First-principles data

| Crystal | Symmetry | Case | Theory | Remark | Result | experimental value |
|---|---|---|---|---|---|---|
| ScBiO₃ | R-3 | neutral Bi vacancy (V(Bi)), supercell size: 30 atoms | GGA-PBEsol | doubtful | total spin moment ms of the cell 0.062 μB; largest on-site spin moment 0.006 μB | - |
| Li₂TeCl₆ | P-31m | nanosheet, layer number N = 1 | rVV10 | - | E_vac − E_CBM 4.74 eV | - |
| Co₂PtNi₂Al₃ | Cmmm | neutral Co vacancy (V(Co)), supercell size: 32 atoms | HSE | - | electronic DOS in a window of about ±0.4 eV centered on the Fermi energy 0.297 states/eV per atom; spin polarisation near the Fermi level -9.37 %; total spin moment ms of the cell 11.24 μB; largest on-site spin moment 1.692 μB | - |
| Ca₂Zn₄AlGe₃ | P-4m2 | neutral Ge vacancy (V(Ge)) (4-fold site), relative to the pure elements, supercell of 40 atoms | HSE | doubtful: it includes the strain energy of another functional's geometry | ΔEf 1.21 eV | - |
| Mg₂RuGa | P6₃/mmc | - | r²SCAN | - | ΔEf -0.21 eV/atom | - |
| CoNiCu₂(11-20) slab | P3m1 | 6.2 Å thick film | HSE | doubtful: it includes the strain energy of another functional's geometry | surface energy γ 1.49 J/m2 | - |
| ordered Sr₀.₅Ca₀.₅Si₂ | I-4m2 | - | GGA-PBEsol | - | ΔEf -0.43 eV/atom | - |
| Pt₅Pd₇ | Cm | substitutional Cu on the Pd site (Cu(Pd)) (site 4 of 7), 1-in-21 replacement | r²SCAN | - | electronic DOS in a window of about ±0.4 eV centered on the Fermi energy 1.496 states/eV per atom | - |
| CaAuAl(100) slab | P4/nmm | 19.3 Å thick film | GGA-PBEsol | - | surface energy γ 1.02 J/m2 | - |
| CdSiSb2 | I-42d | - | mBEEF | - | volume per atom 30.0 Å³/atom | - |
| Ni₅Ge | - | (100) thin film, ~11 Å thick, outermost Ni replaced by Pd | HSE | doubtful | WF 4.39 eV | - |
| LaAuCuGa₂ | P4/nmm | - | r2SCAN+rVV10 | - | electronic DOS in a window of about ±0.2 eV centered on the Fermi energy 0.530 states/eV per atom | - |
| Ca2AlF8 | - | (100) film, about 13 Å thick (on the ordered crystal's own axes), with Mg for the outermost Ca | HSE | - | calculated Eg 0.00 eV | - |
| ordered InP₀.₇₅Sb₀.₂₅ | Amm2 | substitutional As on the Sb site (As(Sb)), 1-in-4 replacement | r²SCAN | - | calculated largest gap near EF 0.359 eV; calculated HOMO-LUMO gap 0.359 eV | - |
| Cd₂Hg₂ZnSe₂S₃ | Cm | - | r²SCAN | - | volume per atom 25.7 Å³/atom | - |
| BaBePH | P3m1 | - | PET-MAD-S 1.6 (machine-learned potential) | - | K0 61 GPa | - |
| BaSbGaS4 | P21/m | - | GGA-PBEsol | - | calculated largest gap near EF 1.925 eV; calculated HOMO-LUMO gap 1.925 eV | - |
| In₂GaSe₂S | P3m1 | substitutional Br on the Se site (Br(Se)) (site 2 of 4), 1-in-16 replacement | r2SCAN+D3(BJ) | - | energy of substitution 0.75 eV | - |
| BeAl6P2As5 | C2 | close pair | HSE | - | calculated HOMO-LUMO gap 0.000 eV | - |
| VRh3 | Pm-3m | Si substituting for Rh, 1 in 24 | GGA-PBEsol | - | electronic DOS in a window of about ±0.4 eV centered on the Fermi energy 0.775 states/eV per atom | - |
| Ca₉Sn₃O₂ | P-3m1 | neutral O vacancy (V(O)), supercell size: 28 atoms | HSE | - | calculated largest gap near EF 0.477 eV; calculated HOMO-LUMO gap 0.477 eV | - |
| Ba₂UMnO₆ | Fm-3m | - | GGA-PBEsol | - | largest on-site spin moment 3.734 μB | - |
| Hf₂NbMoC₄(11-20) slab | R3m | 6.4 Å thick film | GGA-PBEsol | - | surface energy γ 3.32 J/m2 | - |
| La₂Ir₃Ga | R-3m | neutral Ga-on-Ir antisite (Ga(Ir)), relative to the pure elements, supercell of 24 atoms | PET-OMAD-S (machine-learned potential) | - | ΔEf -0.04 eV | - |
| NbPd | - | (100) film, about 9 Å thick (on the ordered crystal's own axes) | optB88-vdW | - | WF 4.63 eV | - |
| Sc₁₀Ga₃Bi₃ | P-62m | neutral Bi-on-Ga antisite (Bi(Ga)), supercell size: 32 atoms | HSE | - | electronic DOS in a window of about ±0.4 eV centered on the Fermi energy 0.507 states/eV per atom | - |
| CaScTaIr2 | I-4m2 | (100) surface, 8.7 Å film | r²SCAN | - | electronic DOS in a window of about ±0.2 eV centered on the Fermi energy 0.816 states/eV per atom | - |
| Zr₂Pd₉Ga | P4/mmm | substitutional Ta on the Zr site (Ta(Zr)), 1-in-4 replacement | vdW-DF2 | - | electronic DOS in a window of about ±0.4 eV centered on the Fermi energy 0.204 states/eV per atom | - |
| CoCu₂Al(11-20) slab | R3m | 7.8 Å thick film | GGA-PBEsol | - | net magnetic moment μ 0.26 μB per atom | - |
| Hf₂CSe | R3m | - | HSE03 | - | electronic DOS in a window of about ±0.2 eV centered on the Fermi energy 0.111 states/eV per atom | - |
| LiNbO3-type magnesium metatitanate | R3c | substitutional Bi on the Ti site (Bi(Ti)), 1-in-8 replacement | B3PW91 | doubtful | calculated largest gap near EF 1.671 eV | undoped MgTiO3 (R-3): band gap = 3.7 eV (298 K) |
| Lu2Ir2O7 | Fd-3m | neutral O vacancy (next to 2 Ir), 44-atom cell, from the pure elements | r²SCAN | - | ΔEf 3.60 eV | - |